Ge(100)(2×1) with two H atoms per dimer (one on each Ge), etch step (*Ge)2(*GeH)Ge• + C2F6(g) → (*Ge)2(*GeH)GeF + CF3(CF2)(g) (the dangling bond taking F from C2F6), supercell cross-section 1.28 nm² by transition-state theory on r2SCAN+rVV10 (remark: this method missed its lab check on barriers; semilocal DFT tends to lower or remove radicals' barriers) -> log10 of the reaction rate per free site in s⁻¹ from the gas phase at 1 Torr and 25 °C -15.7, log10 of the reaction rate per free site in s⁻¹ from the gas phase at 1 Torr and 250 °C -7.8, log10 of the reaction rate per free site in s⁻¹ from the gas phase at 1 Torr and 600 °C -3.4, log10 of the elementary-step rate constant in s⁻¹ from the adsorbed state at T = 25 °C -8.3, log10 of the elementary-step rate constant in s⁻¹ from the adsorbed state at T = 250 °C 1.0, log10 of the elementary-step rate constant in s⁻¹ from the adsorbed state at T = 600 °C 6.0
amorphous SiO<sub>2</sub> with a free OH density of 1.4 nm⁻², etch step (*O)2Si(OH)2 + H2O(g) → (*O)Si(OH)3 + *OH (H2O breaking the Si-O back bond, with a neighbouring group of the surface as the proton's relay; once the site has reacted with 1 H2O), at the silicon atom originally bound to oxygen at 1.61, 1.62, 1.63 and 1.63 Å, with the 1.63 Å bond being cleaved, 1.45 nm² slab model by transition-state theory on r2SCAN+rVV10 (remark: this method missed its lab check on barriers; one patch of a glass that a learned potential made; one site of one small amorphous model; the surface is metastable, as it has a lower form) -> log10 of the reaction rate per free site in s⁻¹ from the gas phase at 1 Torr and 25 °C -30.4, log10 of the reaction rate per free site in s⁻¹ from the gas phase at 1 Torr and 250 °C -16.5, log10 of the reaction rate per free site in s⁻¹ from the gas phase at 1 Torr and 600 °C -9.1, log10 of the elementary-step rate constant in s⁻¹ from the adsorbed state at T = 25 °C -28.6, log10 of the elementary-step rate constant in s⁻¹ from the adsorbed state at T = 250 °C -10.8, log10 of the elementary-step rate constant in s⁻¹ from the adsorbed state at T = 600 °C -1.3